Simulation summary

AuBiV2O6 [Pmm2] / GGA-PBEsol / calculated energy gap: 0.00 eV
trigonal MnSnN$_2$ [P3m1] / rev-vdW-DF2 / magnetization M: 0.59 μ_B/atom
cubic scandium(III) nitride [Fm$\bar{3}$m], uniaxial strain ∥ [111]: -2% / GGA-PBEsol / density of states N(E) averaged over approximately E$_F$ ± 0.2 eV: 0.033 states/eV per atom / energy relative to the unstrained structure: 5.852 meV per atom / axial stress under uniaxial loading (tensile positive): -7.995 GPa
delta-tungsten mononitride [P$\bar{6}$m2] / GGA-PBEsol / density: 16.33 g/cc / mean NN distance: 2.182 Å / unit cell dimension a: 2.841 Å / unit-cell edge length c: 2.877 Å / minimum distance from W to any other atom: 2.182 Å; vs measured: density = 15940 kg/m³ (hexagonal), a = 2.9 Å (hP2)
W4S3Se4Te [Cm], +1.6% uniaxial strain along [010] / r2SCAN+D3(BJ) / average electron effective mass: 0.43 m0
orthorhombic HfTi$_2$TaO$_8$ [Pmmm] / revTPSS (remark: doubtful) / density of states N(E) averaged over approximately E$_F$ ± 0.4 eV: 0.292 states/eV per atom / spin polarisation in the vicinity of the Fermi level: 44.47 %
rhombohedral Pb$_7$S$_4$Se$_3$ [R$\bar{3}$m], R$\bar{3}$m atomic arrangement with 43% mixed pairs / SCAN (remark: doubtful: it includes the strain energy of another functional's geometry) / total energy with respect to the R$\bar{3}$m configuration with 29% unlike-atom pairs: -0.111 meV per atom
tetragonal CdAlGaS$_4$ [I$\bar{4}$], (110) biaxial strain, ε = -3% / GGA-PBEsol / unit-cell edge length c: 9.853 Å / density: 3.745 g/cc / mean NN distance: 2.294 Å / strain along the (110) plane normal: 2.255 %
cubic BaCaZrTiO$_6$ [F$\bar{4}$3m] / HSE / calculated smallest valence-to-conduction band gap at the same k-point: 3.893 eV
tetragonal HfZrTi$_2$O$_8$ [I$\bar{4}$] / MACE-MPA-0 (machine-learned potential) / volume per atom: 11.0 Å³/atom
germanium(II) telluride, free-standing 2D crystal / r²SCAN / lowest zone-center optical phonon frequency (negative if imaginary): 61.04 cm-1
LiBiTiSnO6 [R3], +2.25% uniaxial strain along [11-20] / revTPSS (remark: doubtful) / harmonic average of the effective mass of holes over crystal directions: 2.590 m0
RuNiGe2 [P21] / MACE-MPA-0 (machine-learned potential) / Hill-averaged shear modulus G$_H$: 61.04 GPa / Young's modulus (Voigt–Reuss–Hill average): 160.0 GPa
W$_2$SeTe$_3$, free-standing 2D crystal / HSE06@PBE (remark: doubtful) / electron affinity (EA): 3.31 eV
trigonal TiSiC$_2$ [P3m1], (0001) biaxial strain, ε = +3% / LDA (remark: doubtful) / average electron effective mass: 0.83 m0
cubic Ni$_3$Cd$_2$Si$_3$As$_6$ [I$\bar{4}$3m] / GGA-PBE / volume per atom: 18.8 Å³/atom